clean GaAs(111)A-2×2, neutral C atom on As's site, 1.66 nm² cell | rev-vdW-DF2//r2SCAN+rVV10 (remark: r2SCAN+rVV10 missed its lab check; a carrier lies partly on the slab's underside) | segregation energy from the sixth atomic layer to the second atomic layer (a fourfold site) (negative if favourable) 0.07 eV | segregation energy from the sixth atomic layer to the second atomic layer (a threefold site) (negative if favourable) 0.69 eV | layer-6-to-layer-4 segregation energy, negative values favour segregation 0.15 eV
amorphous phase of In-Ga-Zn-O with 2:1:1 cation stoichiometry, Zn atom (bonded to 3 O; to 4 O without the defect; 2.58 Å from the defect) at an O vacancy holding two H (charge +2; as one H on metal and a hydroxyl; the missing O was bonded to 2 In and 2 Zn; nearest metals Zn at 1.9 Å, In at 2.2 Å, In at 2.2 Å, Zn at 2.6 Å and Zn at 3.5 Å) | DFT (r2SCAN) (remark: not checked against measurements; a learned potential made the glass; without the cell's charged background, about 0.2 eV higher per unit of positive charge; with the core hole its sign may differ) | Zn 1s BE shift (initial state only) vs. mean Zn BE of the defect-free film 1.12 eV | ΔE_B(Zn 1s, initial state) with respect to the same site in the defect-free cell 0.93 eV
FSG (SiOF) with 7 at.% F (modeled as Si36F8O68), one Xe atom | r2SCAN on r2SCAN+rVV10 geometries (remark: not checked against measurements; the glass is a bond-switching model) | median activation energy of permeability for 5 model cells (peak of the lowest-barrier path across the glass, gas-phase reference) 1.82 eV | energy barrier for diffusion along the easiest path through the glass (highest point minus lowest-energy site, median of 5 supercells) 1.70 eV
Si-Sn bond breaking by H2O in the water-solvated SiF3-SnH3 cluster model of SiGeSn, 3 further explicit waters, in pure water, associative path | B3LYP-D4/C-PCM (remark: this method missed its lab check) | ΔG at 25 °C from the lower to the upper of the two points defining the ωB97M-V barrier 57.5 kJ/mol
hydroxylated WZ ZnO(10-10) (per nm²: 3.0 terminal OH, 3.0 μ-OH, 3.0 H2O), band of the antisymmetric O-H stretch of hydrogen-bonded OH2 bonded to Zn (4 modes per cell), 1.3 nm² cell | rev-vdW-DF2 (remark: not checked against measurements) | surface-normal component of the infrared intensity per cell 260 km/mol
gaseous TaClBr2⁻, quartet, anion of: dibromochlorotantalum | ωB97X-D3(BJ) | ZPE correction 0.057 eV
H-terminated Si(100)-(2×1) (one H per dimer atom), C atom (in C9H17HfN2; bonded to 3 H and N; one of 4 alike) of the adsorbed product of the step Si-H* + HfCp(NMe2)3 → Si-Hf(C5H5)(NMe2)2* + HNMe2, coverage 0.85 per nm² | r2SCAN ΔSCF on r2SCAN+rVV10 geometries (remark: its lab check passed, but had no case like this; the product may have lower forms) | binding energy E_b of the carbon 1s level with respect to the vacuum level of the surface without adsorbates (calibrated to one measured line) 290.72 eV
polar Pca2₁ phase of Hf0.5Zr0.5O2 with 6.25 cat.% Ga and compensating vacancies on 1.56% of O sites, (001) film at +1% biaxial strain, one quasi-random Hf15Zr15Ga2O63 cell, uniform polarization reversal with oxygen crossing the cation planes, through Pbcm | DFT (r2SCAN) (remark: not checked against measurements) | activation barrier for ferroelectric switching 169.5 meV per formula unit | total energy change on polarization reversal with the dopant configuration frozen 6.4 meV per formula unit | spontaneous polarization P_s (half the switched charge along c) 74.3 μC cm⁻²
WAlB [Cmcm] | DFT (r2SCAN) (remark: not checked against measurements) | combined area of the spin-up and spin-down Fermi surfaces 13.4 Å⁻² | v_F (Fermi-surface average) 5.71 ×10⁵ m/s | Fermi-level DOS per atom 0.184 states/(eV atom)
clean Mo(110) single-crystal surface, ordered monolayer of the phosphonic acid C12H27O3P (R-PO(OH)2 → RPO3H* + ½ H2, R = dodecyl), 3.58 molecules per nm², 1 per cell | BEEF-vdW on rev-vdW-DF2 geometries (remark: this kind of calculation missed its lab check; such changes were mostly too negative) | work-function modification Δϕ due to the coating -1.60 eV
isolated Cu⁰–Sb⁰ atom pair, lowest electronic state found, spin-unrestricted | scalar-relativistic Hartree-Fock (remark: unlike r2SCAN's) | net number of unpaired spins at a separation of 0.4 Å 0.00 | net number of unpaired spins at a separation of 1 Å 2
the reaction cyclo[C(CHCH)CCCHCH]* → cyclo[C(CHC)CCCHCH]* + H* on Ru(10-15) | harmonic transition-state theory on rev-vdW-DF2 (remark: this method missed its lab check on barriers) | 200 °C forward rate constant, log10(k/s⁻¹) 8.7 | 300 °C forward rate constant, log10(k/s⁻¹) 9.5 | 400 °C forward rate constant, log10(k/s⁻¹) 10.1 | log₁₀(k_−1/s⁻¹), reverse step, per site with θ = 1 for each reacting adsorbate, T = 300 °C 6.1
Si–N bond rupture upon H3PO4 attack on the silicon nitride model compound Si(NH2)3-NHSiF3 in aqueous media, 3 further explicit waters, etchant at 1 mol/L, associative path | PBE0-D3(BJ)/SMD//B3LYP-D4 (remark: this method missed its lab check; the change with temperature is unreliable; probably overstates the barrier, as another protonated group would leave first; ωB97M-V's Si-N barriers are far below those from measured etch rates) | log10 of the reaction rate per bond in 1/s from the Eyring equation at 80 °C with 1 M etchant -4.6 | log10 of the reaction rate per bond in 1/s from the Eyring equation at 160 °C with 1 M etchant -1.5
CH3CH2CH* → CH3CH2C* + H* on the Al-terminated θ-CuAl2(001) surface | optB88-vdW//rev-vdW-DF2 (remark: not checked against measurements) | reaction energy with each species adsorbed separately 0.30 eV
gaseous SnF4(SMe2), name: (dimethyl sulfide)tetrafluorotin | B2GP-PLYP-D3(BJ)//ωB97X-D3(BJ) (remark: not checked against measurements) | vertical IP 10.89 eV | adiabatic ionisation energy (cation relaxes to weakly associated fragments) 9.28 eV | vertical electron affinity (VEA) 0.48 eV | EA (adiabatic) 1.75 eV | VDE of the anion 3.15 eV
a 2-atom Ir cluster on bare RuO2(110), lowest form found, unreacted with the surface | DFT (PBEsol) (remark: the same calculation in r2SCAN+rVV10 missed its lab check; rests on an intact structure that is metastable against reacting with the surface; the slab's magnetism may be an artefact) | cluster binding energy per atom vs. separated adatoms on the surface (positive = bound) 0.82 eV | reaction energy for cluster(N) → cluster(N−1) + isolated adatom, all adsorbed 1.63 eV | formation energy per atom with respect to bulk metal 2.81 eV | per-atom atomization energy of the supported cluster, to free atoms and the bare surface 5.57 eV
hydroxyl-covered monoclinic HfO2(-111) with OH densities of 2.3 nm⁻² (terminal) and 2.3 nm⁻² (bridging), surface O atom (bonded to Hf, and to Hf of the adsorbate; level with the adsorbate-free surface's top heavy atom) beside the adsorbed product of the step O-H* + (O)2Hf(C5H5)(NMe2)* → (O)3Hf(C5H5)* + HNMe2 (earlier: HfCp(NMe2)3 binds at O-H and loses NMe2 as HNMe2, then the grafted group loses NMe2 as HNMe2 to another O-H), coverage 0.76 per nm² | r2SCAN on r2SCAN+rVV10 geometries (remark: the product may have lower forms) | ground-state Bader charge of O -1.22 e | Bader charge on core-ionised O, counting the hole's positive charge -0.73 e
aqueous Si(OH)3-OSi(OH)3 + H2SO4 reaction (Si–O cleavage, SiO2 cluster model), 3 further explicit waters, etchant at 1 mol/L, its parts already together, associative path | ωB97M-V/C-PCM//B3LYP-D4 (remark: this method missed its lab check) | Gibbs free energy of activation ΔG‡ at 25 °C for the greatest climb from the reactants or any previously reached minimum 66.1 kJ/mol | decadic logarithm of the Eyring–Polanyi rate per bond in s⁻¹ at 25 °C with the pre-formed etchant complex at 1 mol dm⁻³ 1.2
amorphous In-Ga-Zn oxide (In:Ga:Zn = 2:2:1), O atom (bonded to 1 In, 2 Ga and 1 Zn; 3.31 Å from the defect) at interstitial H (charge -1; as a hydroxyl; nearest metals Ga at 2.3 Å, In at 2.4 Å, In at 2.4 Å, Zn at 2.5 Å and Ga at 2.5 Å) | DFT (r2SCAN) (remark: such values missed their lab check; a learned potential made the glass; it may ionize in a larger cell; metals trap two of the electrons, and in HSE06 such forms are almost never as stable as charge +1) | ¹⁷O NMR quadrupolar coupling parameter C_Q -2.36 MHz | asymmetry parameter η of the electric field gradient tensor 0.59
SiOCH model surface of methylated a-SiO2 (2.8 Si-CH3/nm², 1.4 OH/nm²), reaction O-H* + HfCp(NMe2)3 → O-Hf(NMe2)3* + CpH (HfCp(NMe2)3 = (cyclopentadienyl)tris(dimethylamido)hafnium), 1.45 nm² cell, gas at 10 Pa | transition-state theory on rev-vdW-DF2//r2SCAN+rVV10 (remark: this method missed its lab check on sticking probabilities; one patch of a glass that a learned potential made; the slab may have a lower form; with estimated vibrations) | log k (base 10, k in s⁻¹) for the surface reaction from the adsorbed state at 250 °C 2.3
the aqueous cleavage of the Si-H bond of Si(SiH3)3-H (a cluster model of silicon) by F⁻, 3 further explicit waters, etchant at 1 mol/L, direct path with no adduct | r2SCAN-D4/SMD//B3LYP-D4 (remark: this method missed its lab check) | Gibbs free energy of activation ΔG‡ at 25 °C for the greatest climb from the reactants or any previously reached minimum 122.6 kJ/mol | log10 of the reaction rate per bond in 1/s from the Eyring equation at 25 °C with 1 M etchant -8.7
monolayer of MoS2, one impact of a neutral 5 eV H atom, incident along the normal, on a line that passes 1.44 Å from S at the top and 1.89 Å from S at the top, slab at 0 K | r2SCAN molecular dynamics (remark: one trajectory, not a mean) | minimum projectile–Mo distance along the trajectory 1.53 angstrom | minimum projectile–S distance along the trajectory 1.38 angstrom | energy of the most energetic S recoil in the target 0.03 eV | energy of the most energetic Mo recoil in the target 0.02 eV
amorphous phase of In-Ga-Zn-O with 2:3:1 cation stoichiometry, O atom (bonded to 1 In, 1 Ga and 1 Zn; 3.43 Å from the defect) at interstitial H (charge -1; as a hydroxyl; nearest metals Ga at 2.5 Å, Ga at 2.6 Å, Ga at 2.6 Å, In at 2.9 Å and In at 2.9 Å) | LAK on r2SCAN geometries (remark: such values missed their lab check; a learned potential made the glass; it may ionize in a larger cell; metals trap two of the electrons, and in HSE06 such forms are almost never as stable as charge +1) | ¹⁷O NMR quadrupolar coupling parameter C_Q 4.71 MHz
gas-phase electron-impact dissociative ionization WClBr2 + e⁻ → Cl⁺ + WBr2 + 2e⁻ | CCSD(T)//ωB97X-D3(BJ) (remark: not checked against measurements) | 0 K thermochemical threshold energy 17.26 eV